Computed values

Ga2InAsSb2 (Imm2), +1.5% uniaxial strain along [001] | r²SCAN | lowest Γ-point phonon frequency excluding acoustic modes (imaginary reported as negative) 46.96 cm-1
Ti2ZrRh (P4/mmm) | r²SCAN | lowest Γ-point phonon frequency excluding acoustic modes (imaginary reported as negative) 127.3 cm-1
pyrochlore Lu2Ti2O7 | GGA-PBEsol | lowest Γ-point phonon frequency excluding acoustic modes (imaginary reported as negative) -27.04 cm-1 | mean high-frequency relative permittivity 6.092 | directionally averaged long-wavelength refractive index 2.468 | refractive index difference n_e − n_o 0.000
ZrV3C4 (Pm-3m), in the TaV3C4 lattice | GFN1-xTB (tight binding) | lowest Γ-point phonon frequency excluding acoustic modes (imaginary reported as negative) 111.7 cm-1
LaYCdZn (P4mm) | HSE | lowest Γ-point phonon frequency excluding acoustic modes (imaginary reported as negative) 82.09 cm-1
RuIrNi2Al4 (Pmm2) | MACE-MPA-0 (machine-learned potential) | lowest Γ-point phonon frequency excluding acoustic modes (imaginary reported as negative) 98.16 cm-1
CoNiCu (I4mm) | EAM (force field) | lowest Γ-point phonon frequency excluding acoustic modes (imaginary reported as negative) 165.9 cm-1
InGaS2 (R3m), -0.5% uniaxial strain along [0001] | r2SCAN+D3(BJ) | lowest Γ-point phonon frequency excluding acoustic modes (imaginary reported as negative) 22.54 cm-1
Rb2Li2ThO4 (C2/m) | GGA-PBEsol | lowest Γ-point phonon frequency excluding acoustic modes (imaginary reported as negative) 52.43 cm-1 | mean high-frequency relative permittivity 3.327 | directionally averaged long-wavelength refractive index 1.824
KGaSn (P63/mmc) | PET-MAD-S 1.6+D3(BJ) (machine-learned potential) | lowest Γ-point phonon frequency excluding acoustic modes (imaginary reported as negative) 36.92 cm-1
SrAg2Se2 (P-3m1) | vdW-DF2 | lowest Γ-point phonon frequency excluding acoustic modes (imaginary reported as negative) 44.58 cm-1
ordered NbHfGe0.5Si0.5 (P4mm) | MACE-MPA-0 (machine-learned potential) | lowest Γ-point phonon frequency excluding acoustic modes (imaginary reported as negative) 78.33 cm-1
InGeTe2 (R-3m), uniaxially strained by +1% along [1-100], zero transverse strain | PET-OMat-S (machine-learned potential) | lowest Γ-point phonon frequency excluding acoustic modes (imaginary reported as negative) 38.76 cm-1
Na2CaSnBr6 (R3) | MACE-MPA-0 (machine-learned potential) | lowest Γ-point phonon frequency excluding acoustic modes (imaginary reported as negative) 47.25 cm-1
Sr3Fe2O5 (Immm), P = 4 GPa | SevenNet-l3i5 (machine-learned potential) | lowest Γ-point phonon frequency excluding acoustic modes (imaginary reported as negative) 66.82 cm-1
MgHg2Se2Te (Imm2) | GGA-PBEsol | lowest Γ-point phonon frequency excluding acoustic modes (imaginary reported as negative) 23.23 cm-1
Na4H2O2BrCl (Pm) | PET-OMat-S (machine-learned potential) | lowest Γ-point phonon frequency excluding acoustic modes (imaginary reported as negative) 65.72 cm-1
Cu3O (P-31m), P = 6 GPa | GGA-PBEsol | lowest Γ-point phonon frequency excluding acoustic modes (imaginary reported as negative) 107.0 cm-1
Ni3N (P6322) | PET-OMAD-S (machine-learned potential) | lowest Γ-point phonon frequency excluding acoustic modes (imaginary reported as negative) 157.1 cm-1
MgH2 (Pnma) | GGA-PBEsol | lowest Γ-point phonon frequency excluding acoustic modes (imaginary reported as negative) 133.7 cm-1
Ga5AlSb6 (P3m1) | GGA-PBEsol | lowest Γ-point phonon frequency excluding acoustic modes (imaginary reported as negative) 27.94 cm-1 | direction-averaged lattice contribution to the thermal conductivity at 300 K 21.34 W/mK | κ_L perpendicular to c at 300 K 23.38 W/mK | average lattice thermal conductivity of the isotopically pure crystal at 300 K 21.75 W/mK
RuZnGa2 (P4/mmm) | r²SCAN (remark: doubtful: it relaxed to a cell whose proportions differ from the given one's by over 8%) | lowest Γ-point phonon frequency excluding acoustic modes (imaginary reported as negative) 103.7 cm-1
RuCu4 (I4/mmm) | PET-MAD-S 1.6 (machine-learned potential) | lowest Γ-point phonon frequency excluding acoustic modes (imaginary reported as negative) 102.1 cm-1
LaLuCu2O2Se2 (P4mm) | MACE-MPA-0 (machine-learned potential) | lowest Γ-point phonon frequency excluding acoustic modes (imaginary reported as negative) 25.96 cm-1